DFT results

[TM] Y4AsSbBi2 (P2/m, No. 10): density of states within about 0.2 eV of the Fermi level = 0.150 states/eV per atom
[HISS+SOC] Lu-Sc-Zn-In compound LuScZnIn (I4/mmm, No. 139), -3% biaxial strain parallel to (110): density of states within about 0.2 eV of the Fermi level = 0.477 states/eV per atom, energy relative to the unstrained cell = 8.597 meV/atom, mean in-plane stress, positive in tension = -2.446 GPa
[r2SCAN+rVV10] Au2SnSb (gold tin antimonide) (R-3m, No. 166), -1.5% biaxial strain parallel to (11-20): density of states within about 0.2 eV of the Fermi level = 0.435 states/eV per atom, mean Fermi velocity = 10.73 10⁵ m/s, energy relative to the unstrained cell = 3.546 meV/atom, mean in-plane stress, positive in tension = -1.718 GPa
[HSEsol] In2GaTe2Se (P-3m1), +3% biaxial strain in the (11-20) plane (remark: doubtful): density of states within about 0.2 eV of the Fermi level = 0.405 states/eV per atom
[TPSS] Ti-Ta-Mn-Pt compound TiTaMnPt (F-43m, No. 216): density of states within about 0.2 eV of the Fermi level = 1.165 states/eV per atom, mean Fermi velocity = 3.089 10⁵ m/s
[HISS] W-Ru-Zn compound WRu2Zn (Fm-3m, No. 225), external pressure of 10 GPa: density of states within about 0.2 eV of the Fermi level = 0.046 states/eV per atom
[SOGGA] FeNi3Al4 (P4/mmm): density of states within about 0.2 eV of the Fermi level = 0.596 states/eV per atom
[r2SCAN] Mg-Y-Ir-Ga compound MgYIr2Ga2 (P-3m1, No. 164): density of states within about 0.2 eV of the Fermi level = 0.246 states/eV per atom
[rVV10] ferrous sulfide (P4/nmm, No. 129), -2% strain applied along the [100] axis: density of states within about 0.2 eV of the Fermi level = 0.557 states/eV per atom, mean Fermi velocity = 2.996 10⁵ m/s, energy relative to the unstrained cell = 1.830 meV/atom, uniaxial stress, positive in tension = -1.794 GPa
[HSE06] Cu3AlS4 (copper aluminum sulfide) (I-42m, No. 121), +2.25% strain applied along the [001] axis: density of states within about 0.2 eV of the Fermi level = 0.559 states/eV per atom, energy relative to the unstrained cell = 0.866 meV/atom, uniaxial stress, positive in tension = 0.918 GPa
[LDA] Ca-Zn-Al compound CaZnAl4 (F-43m, No. 216), in the unit cell of CaMgAl4: density of states within about 0.2 eV of the Fermi level = 0.473 states/eV per atom
[HSE06] BAl3P3Sb (P3m1): density of states within about 0.2 eV of the Fermi level = 0.112 states/eV per atom, shear modulus (Hill average) = 40.67 GPa, Young's modulus (Hill average) = 104.9 GPa, elastic constant C11 = 125.1 GPa, elastic constant C12 = 58.58 GPa, elastic constant C13 = 44.67 GPa
[HSE06] ZnNi2Cu3 (P6/mmm) (remark: doubtful: the k-mesh, or the interpolation on it, may be too coarse): density of states within about 0.2 eV of the Fermi level = 0.307 states/eV per atom
[HISS+SOC] Ba-Sr-Zn compound Ba2SrZn2 (P-3m1, No. 164): density of states within about 0.2 eV of the Fermi level = 0.998 states/eV per atom
[LAK] Cd-Zn compound Cd5Zn (P-6m2, No. 187) (remark: doubtful: it relaxed to a cell whose proportions differ from the given one's by over 8%): density of states within about 0.2 eV of the Fermi level = 0.217 states/eV per atom
[LAK] Pd-Au-Al compound Pd2AuAl (P4/mmm, No. 123): density of states within about 0.2 eV of the Fermi level = 0.309 states/eV per atom, mean Fermi velocity = 8.477 10⁵ m/s
[HSE06] platinum (R-3m, No. 166): density of states within about 0.2 eV of the Fermi level = 1.108 states/eV per atom, mean Fermi velocity = 5.853 10⁵ m/s
[r2SCAN] Ga3BNSb3 (Amm2, No. 38): density of states within about 0.2 eV of the Fermi level = 0.159 states/eV per atom, shear modulus (Hill average) = 43.43 GPa, Young's modulus (Hill average) = 109.1 GPa, Poisson's ratio (Hill average) = 0.256, longitudinal speed of sound in a polycrystal = 4.746 km/s, transverse speed of sound in a polycrystal = 2.719 km/s
[r2SCAN] HfTiGe2 (hafnium titanium germanide) (R-3m, No. 166): density of states within about 0.2 eV of the Fermi level = 0.237 states/eV per atom, mean Fermi velocity = 4.596 10⁵ m/s, Drude plasma energy (mean over directions) = 2.756 eV, Drude plasma energy (in the basal plane) = 2.635 eV, Drude plasma energy (along c) = 2.981 eV, resistivity times mean free path, ρλ (mean over directions) = 33.61 10⁻¹⁶ Ω m²
[r2SCAN] Si2GeSn (Cm, No. 8): density of states within about 0.2 eV of the Fermi level = 0.325 states/eV per atom, mean Fermi velocity = 9.164 10⁵ m/s, Drude plasma energy (mean over directions) = 6.882 eV, resistivity times mean free path, ρλ (mean over directions) = 11.52 10⁻¹⁶ Ω m²
[r2SCAN] W-Cu compound W3Cu2 (I4/mmm, No. 139): density of states within about 0.2 eV of the Fermi level = 0.702 states/eV per atom
[LDA] ε-Ti2N (P42/mnm), -1% biaxial strain in the (110) plane: density of states within about 0.2 eV of the Fermi level = 0.472 states/eV per atom, energy relative to the unstrained cell = 4.206 meV/atom, mean in-plane stress, positive in tension = -5.645 GPa
[PBEsol+SOC] Pd-Co-Au compound Pd2CoAu (P4/mmm, No. 123): density of states within about 0.2 eV of the Fermi level = 0.886 states/eV per atom, largest spin moment on one atom = 2.005 μB, largest orbital moment on one atom, in size = 0.121 μB
[TASK] NaAlSi (P-6m2): density of states within about 0.2 eV of the Fermi level = 0.105 states/eV per atom